First-principles data

According to DFT (r2SCAN), S_C in cubic diamond (carbon) has a nearest-neighbor S-C distance (charge state -1) of 1.69 Å and a S dopant offset from the lattice site at q = -1 of 0.29 Å.